{"compound": "NbC", "space_group": "Fm-3m, No. 225", "system": "Bi(C)", "method": "r2SCAN", "remark": "not checked against measurements", "heat of solution of bismuth (references: bulk Bi, diamond-phase carbon) [eV]": 9.01}
{"compound": "hydroxylated (0001) slab of hexagonal La2O3 (OH coverage: 10.0 nm⁻²)", "system": "C atom (bonded to O and 2 C) of intact adsorbed hexafluoroacetylacetone (enol), coverage = 0.83/nm2", "method": "r2SCAN ΔSCF on r2SCAN+rVV10 geometries", "remark": "not checked against measurements; one of several forms of this termination; the surface is metastable, as it has a lower form; a bond of the surface opens; a little less sure, as it converged slowly", "change in carbon 1s binding energy from that of carbon bonded to O and 2 C in gaseous hexafluoroacetylacetone at heavy-atom distances of 1.31, 1.36 and 1.52 Å [eV]": -4.00, "final-state (screening) part of the C 1s shift (relative to C bonded to O and 2 C in gaseous Hhfac, 1.31, 1.36 and 1.52 Å from its heavy neighbours) [eV]": -1.02}
{"compound": "adsorbed H atom on the Al-terminated Al3Ta(110) surface precovered with 2.9 I atoms/nm²", "system": "in-plane cell area 1.4 nm²", "method": "rev-vdW-DF2", "nearest-neighbour H_ads–Ta_surf distance [Å]": 1.79}
{"compound": "AlN(0001), with NH2 on three in four of the top Al atoms and NH3 on the rest, then modified (NH2 replaced by F: 1.0 per nm²)", "system": "recoil ejection of AlF from the surface, kick along the outward normal to the group AlF as a whole, which has 3 Al-N bonds to the surface and whose Al lies 2.52 Å below the highest atom, 1.00 nm² cell at 0 K", "method": "r2SCAN molecular dynamics", "remark": "not checked against measurements", "estimated outward kinetic energy of the ejected AlF after a recoil of 17.76 eV [eV]": 3.65}
{"compound": "non-crystalline Ga2O3", "system": "Ga atom (bonded to 6 O; 4.00 Å from the defect) at an O vacancy holding one H (charge -1; as H on metal; the missing O was bonded to 3 Ga; nearest metals Ga at 1.7 Å, Ga at 1.7 Å, Ga at 2.0 Å, Ga at 3.3 Å and Ga at 3.3 Å)", "method": "r2SCAN", "remark": "not checked against measurements; a learned potential made the glass; metals trap two of the electrons; without the cell's charged background, about 0.2 eV higher per unit of positive charge; with the core hole its sign may differ", "Ga 1s XPS binding energy shift (initial-state approximation) referenced to the mean of all Ga sites in the defect-free film [eV]": 0.04, "Ga 1s BE shift (initial state only, same atom, defective minus pristine) [eV]": -0.05}
{"compound": "clean α-Al2O3(0001)", "system": "F atom (in F4W; bonded to W; one of 2 alike) of the adsorbed product of the step WF5* → WF4* + F* (earlier: WF6 dissociates at its bond to F), coverage = 0.73/nm2", "method": "r2SCAN ΔSCF on r2SCAN+rVV10 geometries", "remark": "not checked against measurements; the product may have lower forms; less sure, as electrons probably drifted into a level that the hole pulls down", "F 1s binding energy shift relative to F bonded to W in gas-phase WF6 [eV]": -3.03, "screening contribution to the F 1s binding energy shift with respect to F bound to W in gaseous WF6 [eV]": -1.45}
{"compound": "boron interstitial (B_i) in the vicinity of the Si(001)–SiO2 interface (structural model 2)", "system": "0.6 Å into the Si from interface 1, bonded to 2 O + 1 Si at charge +1, bonded to 2 O + 1 Si at charge -1", "method": "HISS", "remark": "one site in one model; includes a wider rearrangement of the stack; not converged with the cell's size; the same calculation in HSE06 missed its lab check", "effective correlation energy U_eff at charge state 0 [eV]": 1.02}
{"compound": "polar orthorhombic (Pca21) HfO2 with La on 6.25% of the cation sites and compensating vacancies on 1.56% of the O sites, with the dopants filling adjacent cation planes in turn, normal to the polar phase's b axis", "system": "zero stress, Hf30La2O63 supercell, homogeneous switching via Pbcm with O atoms crossing the cation planes", "method": "PBEsol", "remark": "the same calculation in r2SCAN+rVV10 missed its lab check; real films switch at far lower fields", "forward-switching intrinsic Ec, from the steepest gradient of the energy–polarization path [MV/cm]": 19.0, "theoretical intrinsic coercivity from the steepest slope of the polarization-reversal path, backward [MV/cm]": 18.3}
{"compound": "reaction Rh(C2H4)2(Cp)* → Rh(C2H4)(Cp)* + C2H4* on Rh(211) precovered with 11.2 H per nm²", "system": "in-plane cell area 1.78 nm²", "method": "harmonic transition-state theory on rev-vdW-DF2", "remark": "this method missed its lab check on clean surfaces' barriers; may be too fast, as any rise to the separated fragments isn't counted; further bonds break past the saddle", "log10 of the probability of reaction per impinging gas molecule at 300 °C, provided the layer does not block it": 0.0}
{"compound": "two-Si-backed N dangling-bond trap near Si3N4 on polar-face GaN", "system": "3.3 Å into the amorphous Si3N4 from interface 1, the Ga face, (0001), of GaN against Si3N4, total charge 0, reaction: N• + H2 → N-H + H", "method": "r2SCAN", "remark": "one path at one site in one model; not checked against measurements", "forward barrier height [eV]": 0.20, "Ea,rev [eV]": 0.69, "energy difference between final and initial states, E_f − Ei [eV]": -0.49}
{"compound": "180-degree domain wall lying in (110) in ferroelectric Pca21 Zr0.75Hf0.25O2", "system": "with the tetragonal pattern kept and the polar layers shifted by half a cell, cations ordered with one Hf in each 12-atom cell", "method": "r2SCAN+rVV10", "remark": "not checked against measurements; the cell's two walls differ", "EDW [mJ/m²]": 366.7, "barrier to translate the whole wall by one step with each O remaining in its original cation tetrahedron [mJ/m²]": 22.2, "critical electric field for barrier-free sideways motion of the whole domain boundary at 0 K, with no O leaving its cation tetrahedron [MV/cm]": 1.4}
{"compound": "amorphous indium gallium zinc oxide with an atomic ratio of In:Ga:Zn = 2:1:3", "system": "In atom (neighbours O at 2.06, 2.09, 2.21, 2.36 and 2.41 Å; H at 1.86 Å; nearest metal Zn at 3.11 Å; 1.86 Å from the defect) at interstitial H (charge -1; as H on metal; nearest metals In at 1.9 Å, In at 2.5 Å, In at 2.5 Å, Zn at 2.5 Å and Ga at 2.7 Å)", "method": "r2SCAN", "remark": "not checked against measurements; a learned potential made the glass; usually not the lowest form at this charge; without the cell's charged background, about 0.2 eV higher per unit of positive charge; with the core hole its sign may differ", "In 1s XPS binding energy shift (initial-state approximation) referenced to the mean of all In sites in the defect-free film [eV]": -0.07, "In 1s BE shift (initial state only, same atom, defective minus pristine) [eV]": -0.38}
{"compound": "pristine RuAl (110) facet", "system": "surface Al atom (bonded to 6 Ru and 3 Al, and to Ru of the adsorbate; 0.1 Å below the adsorbate-free surface's top heavy atom; one of 2 alike) beside intact adsorbed (2,4-dimethylpentadienyl)(ethylcyclopentadienyl)ruthenium, coverage = 1.00/nm2", "method": "PBEsol ΔSCF on r2SCAN+rVV10 geometries", "remark": "its lab check passed, but had no case like this; partly dissociated, with a bond stretched by over 18%; its calibration, in a metal, may not carry over", "EB(Al 2p3/2) (EF = 0, calibrated to one experimental line) [eV]": 71.82}
{"compound": "dissociation of adsorbed AlF2 into adsorbed AlF and F on Pt(111)", "method": "harmonic transition-state theory on r2SCAN+rVV10//rev-vdW-DF2", "remark": "the same calculation in rev-vdW-DF2 missed its lab check on barriers", "lg(k_fwd/s⁻¹) at 200 °C": -4.2, "lg(k_fwd/s⁻¹) at 300 °C": -1.3, "lg(k_fwd/s⁻¹) at 400 °C": 0.7, "log10 of the reverse reaction rate per site in s⁻¹ at unit coverages and 300 °C": 11.1}
{"compound": "Ge(110) with one H on each top Ge atom", "system": "etch step (*Ge)(*GeH)GeBr2 + Br2(g) → (*Ge)GeBr3 + *GeHBr (Br2 breaking the Ge-Ge chain bond; once the site has reacted with 1 HBr), surface area of 1.36 nm² per cell", "method": "r2SCAN+rVV10", "remark": "not checked against measurements; other bonds change too", "energy change from the separated reactants to the product [eV]": -1.98}
{"compound": "CaF2", "space_group": "Fm-3m", "system": "He migration by the interstitial mechanism, path: the lowest for long-range travel, charge 0", "method": "HSE06", "remark": "not checked against measurements", "ΔP_min, lowest principal value of the transition-state elastic dipole tensor less the orientational average of the ground-state one (P > 0 for expansion) [eV]": 2.8, "intermediate principal value of the saddle-point elastic dipole tensor relative to the orientation-averaged ground state (positive = expansive) [eV]": 3.1, "largest principal value of the saddle-point elastic dipole tensor relative to the orientationally averaged ground-state dipole tensor (positive for lattice expansion) [eV]": 5.7}
{"compound": "N on O's site near the interface of amorphous Al2O3 on amorphous InGaZnO4", "system": "2.6 Å into the amorphous Al2O3 from interface 2, at a site bonded to 2 Al", "method": "HSE06", "remark": "one site in one model; includes a wider rearrangement of the stack; not converged with the cell's size; an unsure charge correction; its depth differs with its charge; this method missed its lab check", "effective correlation energy U_eff at charge state +4 [eV]": 1.83, "effective correlation energy U_eff at charge state +3 [eV]": -2.36}
{"compound": "the gas-phase dissociative electron attachment e⁻ + Ti(tBu)(OMe)3 → Ti(tBu)(OMe)2⁻ (rearranged) + OCH3", "method": "B2GP-PLYP-D3(BJ)//ωB97X-D3(BJ)", "remark": "not checked against measurements; a ground state's spin is unsure", "reaction threshold energy from thermochemistry at 0 K [eV]": 4.47}
{"compound": "bare TiN(100)", "system": "intact adsorbed AlHMe2, coverage 0.86 per nm²", "method": "r2SCAN on r2SCAN+rVV10 geometries", "work function after adsorption [eV]": 2.95}
{"compound": "AlCl3 on Al3Sc(111) with mixed Al/Sc termination and a Me-amd precoverage of 2.5 per nm²", "system": "2.03 nm² cell, Me-amd: N,N'-dimethylacetamidinate", "method": "optB88-vdW//rev-vdW-DF2", "remark": "the same calculation in rev-vdW-DF2 missed its lab check on clean surfaces; the layer rearranges into a higher form than its reference, and a lower one may exist", "E_ads (negative if bound) [eV]": -1.96}
{"compound": "hydroxylated monoclinic ZrO2(-111), with 4.5 bridging OH per nm²", "system": "surface O atom (bonded to 3 Zr, and to Hf of the adsorbate; 0.8 Å below the adsorbate-free surface's top heavy atom) beside intact adsorbed Hf(NMe2)4, coverage 0.75 per nm²", "method": "HSE06 ΔSCF on r2SCAN+rVV10 geometries", "remark": "its lab check passed, but had no case like this; a bond of the surface opens", "binding energy Eb of the oxygen 1s level with respect to the vacuum level of the surface without adsorbates (calibrated to one measured line) [eV]": 534.65, "O 1s core-level shift with respect to the substrate line [eV]": 0.01}
{"compound": "single Cl atom inserted into amorphous TiSi", "system": "one cell, ground-state site, nearest neighbors Ti at 2.46, 2.47, 2.51, 2.55, 2.70 and 2.83 Å, without ZPE correction", "method": "r2SCAN", "remark": "not checked against measurements; a site's energy may be too low, if the glass itself settled; a most stable site has a host atom moved to another place, and a lower one may have been missed; a learned potential made the glass", "lowest site solution energy per atom referenced to gaseous Cl2 [eV]": -0.64}
{"compound": "amorphous In-Ga-O with In:Ga = 2:1", "system": "Ga atom (with a share of the trapped electrons; neighbours O at 1.85, 1.85 and 1.88 Å; nearest metal In at 2.64 Å; 2.77 Å from the defect) at interstitial H (charge -1; as a hydroxyl; nearest metals In at 2.5 Å, In at 2.7 Å, In at 2.7 Å, In at 2.7 Å and In at 2.8 Å)", "method": "r2SCAN", "remark": "a learned potential made the glass; metals trap two of the electrons, and in HSE06 such forms are almost never as stable as charge +1; includes a lasting rearrangement of the glass", "defect-induced increase in the s-electron population of the atom's sphere": 0.07}
{"compound": "amorphous Ga-Zn oxide (Ga:Zn = 5:1)", "system": "Ga atom (bonded to 5 O; 2.59 Å from the defect) at an O vacancy (charge +2; the missing O was bonded to 3 Ga; nearest metals Ga at 2.6 Å, Ga at 2.7 Å, Ga at 2.8 Å, Ga at 3.0 Å and Ga at 3.4 Å)", "method": "HSE06 on r2SCAN geometries", "remark": "such values missed their lab check; a learned potential made the glass", "quadrupole interaction constant C_Q of the ⁷¹Ga nucleus [MHz]": 35.6}